Simulation summary

Crystal	System	Theory	Remark	Result
gaseous O3	name: ozone	ωB97M-V//ωB97X-D3(BJ)	spin-contaminated	anion relaxation energy (E_relaxed − E_neutral geometry) -0.21 eV
monoclinic ZrO₂	point defect Ca_{Zr}, spin magnetic moments of 1 and 0 μB in charge states -1 and -2, respectively	HISS	one charge is never the lowest (negative U); such values missed their lab check	vertical emission energy for radiative capture of an electron by the defect in charge state -1 3.18 eV